Pd₅Al₂ (space group Ibam, #72) | r2SCAN meta-GGA | number of 4d electrons per palladium atom in filled states: 9.4 | occupied Pd 4d band centre relative to EF: -3.03 eV | number of 3p electrons per aluminum atom in filled states: 1.9 | occupied Al 3p band centre relative to EF: -3.79 eV
Pd2CuAg5 (space group Pbam) | r2SCAN meta-GGA | number of 4d electrons per palladium atom in filled states: 9.6 | occupied Pd 4d band centre relative to EF: -2.14 eV | number of 3d electrons per copper atom in filled states: 9.8 | occupied Cu 3d band centre relative to EF: -2.09 eV | number of 4d electrons per silver atom in filled states: 9.9 | occupied Ag 4d band centre relative to EF: -4.56 eV